DFT results

PBEsol predicts that a neutral niobium vacancy defect in Nb₆BiSb [Pm3̄] (supercell of 32 atoms) has an electronic density of states near the Fermi level (within about 0.4 eV) of 0.702 states/eV per atom.

rSCAN predicts that a vanadium dopant on a hafnium site (next to 1 C and 2 N) in Hf₄CN [Cmmm] (dopant: V, 6.25%) has an electronic density of states near the Fermi level (within about 0.4 eV) of 0.442 states/eV per atom.

PBEsol gives an arsenic dopant on a carbon site in Si₂CGe [P3m1] (1/9 substitution) an electronic density of states near the Fermi level (within about 0.4 eV) of 0.223 states/eV per atom.

LDA predicts that a neutral P interstitial in CaCuP [P63/mmc] (24-atom cell) has an electronic density of states near the Fermi level (within about 0.4 eV) of 0.271 states/eV per atom.

r2SCAN predicts that BIn₃Sb₂As₂ [Amm2] has an electronic density of states near the Fermi level (within about 0.4 eV) of 0.100 states/eV per atom.

PBE gives an antimony dopant on a tin site (14-fold site) in Ni₄AgCuSn₂ [P4/mmm] (dopant: Sb, 25%) an electronic density of states near the Fermi level (within about 0.4 eV) of 0.586 states/eV per atom.

PBEsol gives a tin dopant on a silicon site (next to 4 Al, 1 Si and 5 W) in W₂AlSi₃ [P4mm] (1/12 substitution) an electronic density of states near the Fermi level (within about 0.4 eV) of 0.344 states/eV per atom.

r2SCAN predicts that Si4GeC3 [P-43m] (remark: doubtful) has an electronic density of states near the Fermi level (within about 0.4 eV) of 0.079 states/eV per atom.

PBE predicts that NbWS₄ [Pmmn] has an electronic density of states near the Fermi level (within about 0.4 eV) of 0.427 states/eV per atom.

r2SCAN gives Sn₂GeC [P4̄m2] an electronic density of states near the Fermi level (within about 0.4 eV) of 0.132 states/eV per atom and an enthalpy of mixing ΔH_mix from the F4̄3m end members SnGe and SnC of 257.0 meV per atom.

PBE+D3(BJ) predicts that HfTe₂ [P3̄m1] (+1.2% biaxial strain in the (0001) plane) has an electronic density of states near the Fermi level (within about 0.4 eV) of 0.264 states/eV per atom.

PBEsol predicts that a neutral lattice vacancy in hexagonal close-packed Ru (supercell of 36 atoms) has an electronic density of states near the Fermi level (within about 0.4 eV) of 0.832 states/eV per atom.